Simulation summary

r2SCAN predicts that an extra Ga atom in low-density amorphous SiO2 (charge state +1, averaged over the lowest-energy site in each cell) (remark: this method missed its lab check; the glass is a bond-switching model) has a minimum interatomic distance to Ga of 2.44 Å.